r2SCAN+rVV10 run on monoclinic RbAu2Br7 (rubidium gold bromide) (C2) finished: enthalpy of formation = -0.52 eV per atom
DFT (r2SCAN) run on orthorhombic Ge3O8V (Pmmm) finished: net magnetic moment μ = 0.00 Bohr magnetons per atom
r2SCAN+rVV10 run on CsKPt2Te4 (Cm) finished: volumetric mass density = 6.94 g/cm³, energy above the lowest-energy combination of other phases = 76 meV per atom, cohesive energy Ec = 3.68 eV per atom
DFT (PBE) run on rhombohedral CuCrCl3 (copper chromium chloride) (R-3c) finished: average volume per atom = 20.5 Å3/atom
r2SCANh run on KLi2Sb (R-3m) finished: computed E_gap = 1.45 eV
G₀W₀@r2SCAN, before the exciton run on cubic Tl3NbTe4 (thallium niobium telluride) (I-43m) finished: computed G0W0 band gap without excitonic effects = 2.07 eV
r2SCAN+rVV10 run on rhombohedral Li5BiS4 (lithium bismuth sulfide) (R3m) finished: volumetric mass density = 3.35 g/cm³, cohesive energy Ec = 3.52 eV per atom, D(EF) = 0.017 per eV per atom
DFT (r2SCAN) run on tetragonal calcium superoxide (Ca(O2)2) (I4/mcm) finished: volumetric mass density = 2.69 g/cm³, cohesive energy Ec = 3.89 eV per atom
DFT (r2SCAN) run on tetragonal Ba2F2O2 (I4/mmm) finished: net magnetic moment μ = 0.00 Bohr magnetons per atom
DFT (r2SCAN) run on hexagonal YRh3Si2 (yttrium rhodium silicide) (P6/mmm) finished: enthalpy of formation = -1.08 eV per atom
r2SCAN+rVV10 run on rhombohedral Mg4NiS5 (magnesium nickel sulfide) (R-3m) finished: enthalpy of formation = -1.42 eV per atom
DFT (r2SCAN) run on enargite AsCu3S4 finished: volumetric mass density = 4.52 g/cm³, energy above the lowest-energy combination of other phases = 24 meV per atom, cohesive energy Ec = 3.58 eV per atom [measured: density = 4.45 g/cm³ (enargite, specific gravity)]